First-principles data

At the ωB97X-D3(BJ) level, the oxidative addition (OA) saddle point of the gas-phase reaction Pt(CH3)2 + H2S → PtH(CH3)2(SH) (on the singlet potential energy surface) shows a r(S–H) for the bond being broken of 1.78 angstrom, an order of the breaking sulfur-hydrogen bond from Mayer analysis of 0.37, an incipient Pt–S bond distance of 2.34 angstrom, a Mayer bond order (MBO) of the Pt–S bond being formed of 0.78, an incipient Pt–H bond distance of 1.59 angstrom and a Mayer bond order (MBO) of the Pt–H bond being formed of 0.63.